Simulation summary

1. NbMo3S8 (space group P-6m2): GFN1-xTB (tight binding) (remark: doubtful: it relaxed to a cell whose proportions differ from the given one's by over 8%) cell volume per atom 17.4 A^3/atom
2. Sn2NbZrO6 (space group P4/mmm): SevenNet-0 (machine-learned potential) formation energy per atom -2.09 eV/atom
3. YAl2N3 (space group Cm): r2SCAN calculated smallest valence-to-conduction band gap at the same k-point 3.208 eV
4. ordered PbBr0.5I1.5 (space group P3m1): BLYP+D3 electron effective mass 0.47 m_e
5. IrSbS (space group Pca2_1): PBE calculated band-gap energy 0.99 eV
6. Si2CGe (space group P-4m2), +2% biaxial strain in the (001) plane, other dimensions held: PBE+D3(BJ) lowest optical phonon frequency at Γ (imaginary shown as negative) 151.5 1/cm
7. SnPt2Te6 (space group P-3m1): PBE+D3(BJ) cell volume per atom 26.0 A^3/atom
8. Cs3MnFe2F9 (space group P6_3/mmc): PBE+U max. atomic spin moment m_s 4.670 μB
9. Al2O3 (space group P-4m2): PBEsol theoretical density 3.314 g/cm³, average nearest-neighbor distance 1.941 angstrom, a-axis lattice constant 3.289 angstrom, unit cell dimension c 4.722 angstrom, Al-site bond length averaged over the 6 nearest neighbours 1.984 angstrom [experiment: Al2O3 (α (corundum), R-3c): density 3.96 g/cm³ (ceramic, 99.9% pure)]
10. Zn2GaAl3O8 (space group R-3m): PBEsol C33 385.6 GPa, C44 83.81 GPa, Hill-averaged Poisson ratio 0.288, longitudinal sound speed in the polycrystalline material 8.106 km/s, polycrystalline transverse sound velocity 4.423 km/s, Debye characteristic temperature from elastic data 688.4 K
11. ZrMoN2 (space group Pmma): PBEsol N(E) within ~0.4 eV of E_F 0.336 states/eV per atom, configurational energy relative to the ordered P-3m1 structure containing 25% unlike pairs -59.65 meV/atom
12. Ge2SiN4 (space group Cc), -3% uniaxial strain along [010]: PBEsol electron effective mass 0.32 m_e